DFT results

- hexagonal Ba₂AgAuAs₂ in P6̄m2, No. 187, (112̄0) slab, 6.8 Å film: HSE06 computed band gap 0.48 eV
- triclinic W₂O₃I₄ in P1̄, No. 2, point defect Se_I (site 3 of 3), 1 in 16: r²SCAN+rVV10 substitution energy 0.60 eV
- monoclinic TaAu₅ in C2/m, No. 12, (110) slab, 11.1 Å film: PET-MAD-S 1.6 (machine-learned potential) specific surface energy 1.25 J/m²
- monoclinic Ba₂Cu₃O₅ in C2/m, No. 12, point defect Cr_Cu (4-fold site), 1 in 15: r2SCAN mean density of states in a window of roughly ±0.4 eV centred on E_F 0.227 states/eV per atom, electron spin polarization in an energy window around E_F 20.81 %, cell spin magnetic moment 2.823 μB, largest on-site spin moment 2.349 μB
- CaRuNiGa2 in I-4m2: MACE-MPA-0 (machine-learned potential) frequency of the lowest Γ-point optical mode (negative values denote imaginary frequencies) 83.72 cm-1
- Nb2CoAl3, (10-10) film, about 13 Å thick (on the ordered crystal's own axes), with Ru for the outermost Al: optB88-vdW computed band gap 0.00 eV
- SrZnO2 in Pna21, N substituting for O (site 1 of 2), 1 in 16: PBEsol+D3(BJ) cell spin magnetic moment 0.999 μB, largest on-site spin moment 0.525 μB
- monoclinic NaMnSi₂O₆ in C2/c, No. 15, neutral point defect V_O (site 1 of 3), 40-atom cell: HSE06 mean radial displacement of the defect's first coordination shell (positive outward) -0.013 Å, largest displacement of a host atom 0.156 Å
- tetragonal AgCuSb in P4/nmm, No. 129, (100) slab, 12.5 Å film: r²SCAN+SOC specific surface energy 0.70 J/m²
- rhombohedral Zr₃Ru₄Ga in R3̄m, No. 166, point defect Sn_Ga, 1 in 4: r²SCAN-L mean density of states in a window of roughly ±0.4 eV centred on E_F 0.374 states/eV per atom
- tetragonal Ti₄Ru₅Al in P4/mmm, No. 123, point defect Hf_Ti (14-fold site), 5% Hf: HSE12s mean density of states in a window of roughly ±0.4 eV centred on E_F 0.192 states/eV per atom
- Pb7S5Se2 in C2/m, Sn substituting for Pb (site 4 of 4), 1 in 21: PBEsol computed electronic gap between occupied and empty levels 0.117 eV
- linzhiite (FeSi₂), (101) slab, 9.5 Å film: PBEsol specific surface energy 1.82 J/m²
- hexagonal Sc₃Ni₂In₄ in P6̄, No. 174, point defect Pb_In (11-fold site), 1 in 12: r2SCAN substitution energy 0.34 eV
- Ge6SnTe8 in R-3: r²SCAN+rVV10 formation energy -0.01 eV/atom
- tetragonal La₂ScTe₂S₂ in I4/mmm, No. 139, (100) slab, 9.5 Å film: r2SCAN mean density of states in a window of roughly ±0.2 eV centred on E_F 0.676 states/eV per atom
- orthorhombic SiS₂, point defect Mg_Si, 1 in 12: r²SCAN+D3(BJ) lattice parameter a 5.284 Å, lattice parameter b 9.912 Å, length of lattice vector c 5.589 Å, ⟨d_NN⟩ (dopant site, 4-fold coordination) 2.426 Å, lattice volume change on a per-atom basis 0.519 %
- Zr3Ga5 in Cmcm, Hg substituting for Ga (site 1 of 3), 1 in 20: r²SCAN+SOC (remark: doubtful: it includes the strain energy of another functional's geometry) substitution energy 0.89 eV
- monoclinic ZnCd₇S₈ in Cm, No. 8: Stillinger-Weber (force field) energy of mixing ΔE_mix (reference states: ZnS and CdS, both in space group P63mc) 10.42 meV/atom
- rhombohedral Cs₂K₂HgSb₂ in R3̄m, No. 166: DD-r²SCANH computed maximum gap around the Fermi energy 1.892 eV, computed electronic gap between occupied and empty levels 1.892 eV
- trigonal MoAlN₂ in P3m1, No. 156, (112̄0) slab, 7.5 Å film: HSE06 computed band gap 0.00 eV
- Al4TiO8 in C2/m, Pb substituting for Al (4-fold site), 1 in 12: LDA cell spin magnetic moment 1 μB, largest on-site spin moment 0.445 μB
- zircon-type LuCrO₄: HSE06 (remark: doubtful: it includes the strain energy of another functional's geometry) formation energy -2.54 eV/atom
- AlGaTe5 in I-4: PBEsol+D3(BJ) formation energy -0.23 eV/atom